DFT results

Within DFT-PBE, tetragonal Fe₂Pt₃Pd₃ (P4mm) ((001)-plane biaxial strain: -1.5%) is found to have a lattice constant a of 3.839 Å, a lattice constant c of 7.943 Å, a density of 14.42 g/cm³, a mean distance to the nearest neighbour of 2.714 Å, a shortest distance from Pd to its first shell of neighbours of 2.714 Å and a longest distance from Pd to its first shell of neighbours of 2.767 Å.